{"compound": "Cu2RuSc3", "space_group": "#123", "method": "WC", "density of states within about 0.2 eV of the Fermi energy [states/eV per atom]": 0.638}
{"compound": "Al2AuY", "space_group": "#63", "method": "r²SCAN", "density of states within about 0.2 eV of the Fermi energy [states/eV per atom]": 0.293}
{"compound": "Ru2CuAl3", "space_group": "Pm", "system": "on the lattice of Ag2CuAl3", "method": "HSE", "density of states within about 0.2 eV of the Fermi energy [states/eV per atom]": 0.557}
{"compound": "CoPtO2", "space_group": "#166", "system": "shear strain of +4.5% between the [1-100] and [11-20] directions", "method": "DFT-LDA", "density of states within about 0.2 eV of the Fermi energy [states/eV per atom]": 0.204, "average v_F [10⁵ m/s]": 5.426}
{"compound": "Ru2Ni", "space_group": "P-3m1", "system": "+0.8% biaxial strain in the (0001) plane", "method": "MS2", "density of states within about 0.2 eV of the Fermi energy [states/eV per atom]": 1.383, "average v_F [10⁵ m/s]": 3.655, "elastic strain energy [meV/atom]": 3.187, "direction-averaged in-plane stress σ_ip (positive for tension) [GPa]": 5.116}
{"compound": "AuSb", "space_group": "#194", "method": "HSE", "density of states within about 0.2 eV of the Fermi energy [states/eV per atom]": 0.342, "average v_F [10⁵ m/s]": 8.716}
{"compound": "Fe2Pt5Mn", "space_group": "#139", "method": "GGA-PBEsol", "remark": "not the ground state", "density of states within about 0.2 eV of the Fermi energy [states/eV per atom]": 0.884, "spin polarisation near the Fermi level [%]": -16.74, "VRH shear modulus G [GPa]": 98.01, "Young's modulus E in the Hill approximation [GPa]": 257.5, "C11 [GPa]": 386.5, "C12 [GPa]": 121.9}
{"compound": "NiMn2Cr", "space_group": "#225", "method": "PBEsol+SOC", "remark": "doubtful", "density of states within about 0.2 eV of the Fermi energy [states/eV per atom]": 1.083, "maximum local spin moment [μB]": 3.397, "maximum magnitude of the site-projected orbital moment [μB]": 0.050}
{"compound": "half-Heusler NbCoSb", "method": "HSE", "remark": "doubtful: the cells may be in different spin or electronic states, so their differences needn't come from the stated change", "density of states within about 0.2 eV of the Fermi energy [states/eV per atom]": 0.768, "average v_F [10⁵ m/s]": 3.859}
{"compound": "ZnLuIn", "space_group": "#189", "system": "in the MgLuZn lattice", "method": "HISS", "remark": "doubtful: it relaxed to a cell whose proportions differ from the given one's by over 8%", "density of states within about 0.2 eV of the Fermi energy [states/eV per atom]": 0.425}
{"compound": "Zr2S", "space_group": "#194", "system": "+1.5% uniaxial deformation along [0001], cell otherwise fixed", "method": "DFT-LDA", "density of states within about 0.2 eV of the Fermi energy [states/eV per atom]": 0.470, "elastic strain energy [meV/atom]": 3.962, "uniaxial stress (+ tensile, − compressive) [GPa]": 4.034}
{"compound": "Si4Ge3Sn", "space_group": "#160", "method": "r²SCAN", "density of states within about 0.2 eV of the Fermi energy [states/eV per atom]": 0.058}